According to r2SCAN+rVV10, Al(NMe2)3 adsorbed on Ir(111), with a quarter layer of O in fcc hollows (2×2) (molecular adsorbate, areal density 0.98 nm⁻²) has a shortest H(adsorbate)-Ir(surface) bond length of 1.82 Å, a shortest Al(adsorbate)-O(surface) bond length of 1.79 Å, a largest-magnitude change in C-H bond length on adsorption (signed) of 0.134 Å, a largest-magnitude change in Al-N bond length on adsorption (signed) of 0.076 Å and a largest-magnitude change in C-N bond length on adsorption (signed) of -0.063 Å.